Simulation summary

formula; symmetry; system; theory; remark; result
Zr3CuAl3Si2; P-62m, #189; (10-10) face, t_film = 5.8 Å; DFT-r2SCAN; -; specific surface energy 1.8 J m⁻²
Ti2TaGe; P4/mmm; -; r2SCAN+SOC; -; "DOS near EF (about ±0.2 eV) 0.734 states/eV per atom; Fermi velocity averaged over the Fermi surface 3.038 10⁵ m/s"
1T-HfTe2; -; Ta_Hf center, 1/9 substitution; r2SCAN+D3(BJ); -; DOS near EF (about ±0.4 eV) 0.282 states/eV per atom
Mn5Al; Cmmm, #65; -; TM; -; "DOS near EF (about ±0.2 eV) 0.938 states/eV per atom; spin polarization around the Fermi energy 39.97 %; maximum site-projected spin moment 2.645 μB"
Ba2ThS6; P4_2/nmc, #137; (100) face, t_film = 10.9 Å; HISS; doubtful: it includes the strain energy of another functional's geometry; specific surface energy 0.5 J m⁻²
Zr3Fe2Rh; P4/mmm, #123; -; PBEsol+DMFT; -; "maximum long-time d-shell magnetic moment in the paramagnetic phase 0.587 μB; largest instantaneous d-shell magnetic moment 1.793 μB; mass enhancement m*/m 1.695"
NiRhF6; R-3; -; optB88-vdW; doubtful; calculated largest eigenvalue gap in the neighborhood of the Fermi level 0.818 eV
Ti8N3O2; C2/m, #12; (110) face, t_film = 15.1 Å; DFT-PBEsol; -; "mean distance to the closest neighbouring atom 2.034 Å; slab thickness between the outermost nuclei 13.48 Å; separation of the closest pair of atoms 1.952 Å"
α-Sr2VO4; -; (100) face, t_film = 9.4 Å; r2SCAN+rVV10; doubtful: it includes the strain energy of another functional's geometry; specific surface energy 1.4 J m⁻²
CsRb3Te2Cl8Br4; P-4m2, #115; -; DFT-HSE06; -; V/N 34 Å³/atom
CoNiAu2Sn8; I4/mmm, #139; -; DFT-r2SCAN; doubtful; enthalpy of mixing ΔH_mix from the P4/mmm end members NiAuSn4 and CoAuSn4 -1.588 meV/atom
TaW2Mo8; C2/m, #12; (110) face, t_film = 8.3 Å; PET-OMat-S (machine-learned potential); -; specific surface energy 3.1 J m⁻²
L10 NiFe; -; Sn_Ni center, 6.25% Sn-doped; DFT-PBEsol; -; "DOS near EF (about ±0.4 eV) 0.830 states/eV per atom; spin polarization around the Fermi energy -29.75 %; net magnetic moment of the simulation cell (spin only) 49.21 μB; maximum site-projected spin moment 2.563 μB"
InGaZnO4; R3m; H substituting for Ga, 1 in 4; mBEEF; -; "net magnetic moment of the simulation cell (spin only) 2 μB; maximum site-projected spin moment 0.201 μB"
Ga3AlP2Sb2; P3m1, #156; -; rMS-RPBEl; -; DOS near EF (about ±0.2 eV) 0.031 states/eV per atom
Nb3Pd; Pm-3n, #223; neutral V_Pd center, supercell of 32 atoms, under niobium-rich conditions; DFT-r2SCAN; -; formation enthalpy 3.1 eV